Computed values

rev-vdW-DF2 gives SiH2Cl2 adsorbed on Ni-precovered (15.6 nm⁻²) Si-terminated NiSi2(111) (slab area 1.15 × 10⁻¹⁴ cm² per cell) (remark: an adsorbed state may be short-lived; it may split as it lands) a shortest bond from adsorbate Si to surface Ni of 2.30 Å, a shortest bond from adsorbate Si to surface Si of 2.81 Å, a shortest bond from adsorbate H to surface Ni of 1.53 Å, a shortest bond from adsorbate Cl to surface Ni of 2.33 Å, a longest Cl-Si bond length within the adsorbate of 2.20 Å and a Si-H bond length within the adsorbate of 1.77 Å.